transition-state theory on ωB97M-V//r2SCAN+rVV10 run on dried amorphous SiO2, with strained, exposed Si and 1.4 free OH per nm², reaction GeH4 → GeH3* + H* (opening one of the surface's Si-O bonds), 1.45 nm² cell, gas at 10 Pa (remark: r2SCAN+rVV10 missed its lab check on sticking probabilities; one patch of a glass that a learned potential made; the slab has a lower form) finished: activation energy for reaction out of the adsorbed state from the Arrhenius equation at 250 °C = 0.68 eV, base-10 logarithm of the unimolecular rate constant from the adsorbed state in s⁻¹ at 250 °C = 4.5, log10(k_rev/s⁻¹) at 250 °C = -0.5, lg(rf / s⁻¹) per site, reverse reaction excluded, T = 250 °C = -2.9
transition-state theory on ωB97M-V//r2SCAN+rVV10 run on a-Si₃N₄ slab terminated by NH₂ (4.3 nm⁻²) and NH (4.3 nm⁻²), reaction N-H* + Si(nPr)(OMe)3 → N-Si(nPr)(OMe)2* + MeOH (Si(nPr)(OMe)3 = trimethoxy(propyl)silane), cell footprint 1.16 nm², gas pressure set to 10 Pa (remark: r2SCAN+rVV10 missed its lab check on sticking probabilities; its edge-sharing tetrahedra may be unusually reactive; one patch of a glass that a learned potential made; the slab has a lower form) finished: activation energy for reaction out of the adsorbed state from the Arrhenius equation at 250 °C = 1.42 eV, base-10 logarithm of the unimolecular rate constant from the adsorbed state in s⁻¹ at 250 °C = -2.7, log10(k_rev/s⁻¹) at 250 °C = -1.0, log10 γ (γ = reaction probability per collision) at 250 °C = -13.6
transition-state theory on rev-vdW-DF2//r2SCAN+rVV10 run on bare TiN(100), reaction Ru(EtCp)2 → C14H17Ru* + H* (by C-H scission, on the surface's metal atoms; Ru(EtCp)2 = bis(ethylcyclopentadienyl)ruthenium) at a full inhibitor layer of N,N-dimethylaniline (bound by PhNMe2 → C8H10N* + ½ H2; 2.2 per nm²), less one molecule per cell,, 1.78 nm² cell, gas at 10 Pa (remark: not checked against measurements; a higher saddle may lie on the way; an unconfirmed saddle; its electronic state is in doubt; with estimated vibrations) finished: activation energy for reaction out of the adsorbed state from the Arrhenius equation at 250 °C = 2.45 eV, base-10 logarithm of the unimolecular rate constant from the adsorbed state in s⁻¹ at 250 °C = -10.2, log10(k_rev/s⁻¹) at 250 °C = 8.0, log10 γ (γ = reaction probability per collision) at 250 °C = -17.9
transition-state theory on r2SCAN+rVV10 run on bare ruthenium(0001), reaction MoCl5 → MoCl4* + Cl* at a full inhibitor layer of butanal (bound by butanal → C4H7O* + ½ H2; 3.8 per nm²), less one molecule per cell,, cell footprint 1.57 nm², gas pressure set to 10 Pa (remark: not checked against measurements; from a constrained structure, not a true saddle; the inhibitors move aside, over an unknown barrier; with estimated vibrations) finished: activation energy for reaction out of the adsorbed state from the Arrhenius equation at 400 °C = 0.18 eV, lg(A/s⁻¹) for the forward reaction of the adsorbed reactant, T = 400 °C = 13.2, base-10 logarithm of the unimolecular rate constant from the adsorbed state in s⁻¹ at 400 °C = 11.8, log10(k_rev/s⁻¹) at 400 °C = 11.7, lg(rf / s⁻¹) per site, reverse reaction excluded, T = 400 °C = 4.1